{"compound": "4H-SiC", "space_group": "P63mc", "system": "Mg on Si's site next to Si on C's site, 4H polytype, charge +1, spin 1/2, on the hexagonal site of Si and the quasi-cubic site of C, about Cs symmetry, nucleus: Si with 3 C at 1.86 to 1.89 Å and 1 Si at 2.47 Å, 2.47 Å from the atom with the most spin, mean of 2 alike", "method": "r2SCAN on HSE06 geometries", "remark": "this charge is never the stable one; the isotropic part lacks core polarization", "isotropic hyperfine interaction with the ²⁹Si nucleus [MHz]": -113, "²⁹Si dipolar hyperfine coupling T (A∥ = a_iso + 2T) [MHz]": -22.2}